First-principles data

Compound & Symmetry & Case & Method & Remark & Isotropic ²⁷Al HFCC [MHz] & Axial part b of the aluminum-27 hyperfine interaction (A∥ = A$_{iso}$ + 2b) [MHz] \\
\hline
wurtzite AlN & P63mc & S on N's site next to Zn on Al's site, charge +1, spin 1/2, about Cs symmetry, nucleus: Al with 4 N at 1.87 to 1.91 Å, 1.91 Å from the atom with the most spin, mean of 2 alike & DFT-HSE06 & the isotropic part lacks core polarization & -24.7 & 1.15 \\
theta-Al$_2$O$_3$ & - & V$_{Al}$-V$_{O}$, charge -2, spin 1/2, on the Al site with 4 O at a mean 1.77 Å and the O site with 3 Al at a mean 1.83 Å, about Cs symmetry, nucleus: Al with 6 O at 1.81 to 2.08 Å, part of the defect, 7.56 Å from the atom with the most spin & DD-PBE0 on HSE06 geometries & the isotropic part lacks core polarization & 0.28 & 0.05 \\